- MoRu5 (space group Cmmm, orthorhombic), at 6 gigapascals: revTPSS mean atomic volume 13 Å^3/atom
- CN2V3W (space group Imm2, orthorhombic): BEEF-vdW electronic DOS in a window of about ±0.2 eV centered on the Fermi energy 0.598 states/eV per atom
- GeO2 (space group Pbca, orthorhombic): PBEsol photon energy at which the absorption coefficient reaches 10 μm⁻¹ 4.318 eV, optical reflectivity at a wavelength of 589 nm 13.73 %, n at 589 nm 2.178, k (589 nm) 0.004, n at 193 nm 2.388, k (193 nm) 0.610; vs observed: GeO2 (amorphous): refractive index = 1.6 (glass)
- C10H12N4O5S (space group P1, triclinic): rVV10 computed Eg^dir 3.075 eV